crystal, case, method, closest W-Al approach [Å], closest W-Sc approach [Å], "GB expansion along the plane normal, referenced to the clean GB [Å]"
W substituting for Al at the Σ5 (310)[001] symmetric tilt grain boundary in L12 Al3Sc, 1.89 solute atoms per nm², DFT (r2SCAN), 2.60, 3.06, 0.01